With HSE03, we obtain for the B2 N1 P1(11-20) surface in R3m (t_film = 7.2 Å) a calculated minimum direct band gap of 1.532 eV.

With DFT-PBE, we obtain for the Al3 Co1 Ir1 Pt1(1 1 0) surface in P4mm (t_film = 8.1 Å) a WF of 4.93 eV.

With r2SCAN+rVV10, we obtain for the ordered AlAs0.5Sb0.5(11-20) surface in R3m (t_film = 6.3 Å) an ionization potential of 5.34 eV.

With DFT-PBE, we obtain for the Al3 Ga1 P2 Sb2(11-20) surface in R3m (t_film = 6.2 Å) an electron affinity of 4.88 eV.

Calculations on the neutral point defect V_Te (site 1 of 5) in Ga7 Te10 in R32 (34 atoms per supercell) with DFT-PBE yield an average outward breathing displacement of the defect's nearest neighbours of 0.042 Å and a maximum host-atom displacement of 1.260 Å.

Calculations on the neutral point defect H_i in ε-dititanium nitride in P42/mnm (in the titanium-rich limit, using a cell of 24 atoms) with SevenNet-l3i5 (machine-learned potential) yield an energy of formation of -0.08 eV.

With PET-OMat-S (machine-learned potential), we obtain for Ga6N5P in P3m1 an elastic constant C44 of 73.76 GPa, a polycrystalline Poisson's ratio ν (Hill average) of 0.248 and a calculated Vickers hardness (empirical relation) of 12.37 GPa.

Calculations on the Al1 As2 In2 P1(0 1 0) surface in Cm (t_film = 4.1 Å) with DFT (LDA) yield a mean distance to the closest neighbouring atom of 2.398 Å, a z_max − z_min of the slab's atomic positions of 2.756 Å and a separation of the closest pair of atoms of 2.314 Å.

With MACE-MPA-0 (machine-learned potential), we obtain for the neutral point defect Al_Mg in Al1 Ga1 Mg1 O4 in Imma (28-atom supercell, referenced to the pure elements) an energy of formation of 0.63 eV.

With DFT-r2SCAN, we obtain for the point defect Nb_Hf in Hf1 N3 Zr2 in P-3m1 (1 out of 4) a DOS near E_F (about ±0.4 eV) of 0.308 states/eV per atom.

With DFT-PBE, we obtain for the antifluorite lithium selenide(1 1 0) surface (t_film = 12.8 Å) an ionization potential of 5.27 eV.

In the lab, bulk In0.5Ga0.5As (alloy, F-43m) shows a band gap of 0.75 eV. Calculations on the CuPt-ordered In0.5Ga0.5As(11-20) surface in R3m (t_film = 4.2 Å) with DFT-PBE yield a calculated minimum direct band gap of 1.708 eV.

Measurements on GeTe (R3m) find an electron affinity of 4.2 eV (2e+20 carriers per cm³, from Al-Al2O3-GeTe junction, tunnelling). With DFT-PBEsol, we obtain for the (100) surface of cubic GeTe in Fm-3m (18.0 Å film) an electron affinity of 3.86 eV.

Calculations on the point defect S_Br in ordered Cs0.25K0.75Br in Im-3m (1 out of 16) with PET-OMat-S+D3(BJ) (machine-learned potential) yield an energy of substitution of 2.82 eV.

Calculations on the cupric oxide(1 0 1) surface in P42/mmc (t_film = 5.1 Å) with DFT-r2SCAN yield a DOS near E_F (about ±0.2 eV) of 0.649 states/eV per atom.

With DFT-r2SCAN, we obtain for the ordered Cd0.5Zn0.5O(11-20) surface in P3m1 (t_film = 8.4 Å) an electron affinity of 4.73 eV.

With revPBE, we obtain for F4 Mn1 Zn1 in Cmmm a maximum local spin moment of 4.650 μB.

With DFT-HSE06, we obtain for the Al1 Ga1 In3 Sb5(11-20) surface in R3m (t_film = 9.0 Å) an ionization potential of 4.98 eV.

With HSE06@PBE, we obtain for Ge substituting for Sn in K2Sn2O3 in I213 (1 in 8) a calculated highest occupied to lowest unoccupied eigenvalue gap of 1.718 eV.

Calculations on a neutral H interstitial in HfTiSi2 in Pmc21 (32-atom cell, from the pure elements) with DFT-PBEsol yield an energy of formation of 0.02 eV.

With DFT-PBEsol, we obtain for the (001) surface of IrCo in C2/m (8.6 Å film) (remark: doubtful) a magnetic moment per atom of 0.78 μ_B/atom.

With DFT-PBE, we obtain for the neutral point defect Mo_W (next to 10 Si) in Ge1 Mo1 Si7 W3 in Amm2 (24 atoms per supercell) an average outward breathing displacement of the defect's nearest neighbours of -0.002 Å and a maximum host-atom displacement of 0.004 Å.

With DFT (LDA), we obtain for Zr2VN3 in P-3m1 (remark: doubtful) a DOS near E_F (about ±0.2 eV) of 0.511 states/eV per atom.

Calculations on the neutral point defect Ta_i in S2 Sn1 Ta1 in P63/mmc (32-atom supercell, referenced to the pure elements) with PW91 (remark: doubtful: it includes the strain energy of another functional's geometry) yield an energy of formation of 2.01 eV.